Simulation summary

Compound & Symmetry & Case & Theory & Result \\
\hline
Ge$_{6}$SiSn & R3m & Al on the Ge site (site 1 of 6), 1 in every 24 substituted & LDA & D(E) averaged from about 0.4 eV below to about 0.4 eV above E$_{F}$ 0.130 states/eV per atom \\
LaNi$_{4}$Y$_{2}$Zn$_{2}$ & C2/m & - & HSEsol & D(E) averaged from about 0.4 eV below to about 0.4 eV above E$_{F}$ 0.475 states/eV per atom \\
CuMg$_{5}$Rh$_{6}$ & C2/m & Fe on the Rh site (next to 2 Cu, 6 Mg and 6 Rh), 1 in every 12 substituted & r2SCAN & D(E) averaged from about 0.4 eV below to about 0.4 eV above E$_{F}$ 0.650 states/eV per atom; spin polarisation near the Fermi level -7.01 %; net magnetic moment of the simulation cell (spin only) 4.048 Bohr magnetons; max. atomic spin moment m$_{s}$ 3.321 Bohr magnetons \\
RuY$_{8}$ & P$\bar{6}$2m & neutral vacancy on the Y sublattice (14-fold site), 27-atom supercell & r2SCAN & D(E) averaged from about 0.4 eV below to about 0.4 eV above E$_{F}$ 1.223 states/eV per atom \\